Calculated properties

- melt-quenched amorphous In₁₆Ge₁₈Se₃₇S₂₉ (at.%): r2SCAN+rVV10 (remark: a learned potential made the glass; this method failed its lab check; its conductivities tend to be low) AF thermal conductivity at 600 K 0.175 W m⁻¹ K⁻¹